Formula; Case; Method; Remark; Mean F-In ICOHP (added F bonded to 3 In) [eV]; Mean F-In bond order ICOBI (added F bonded to 3 In)
F-substituted bixbyite In2O3(111) (initially bare, 10.1 O nm⁻² replaced, 2 F for each); 1.78 nm² cell; r2SCAN+rVV10; "a rebuilt layer, which a real surface needn't reach; from a provisional projection"; -2.59; 0.24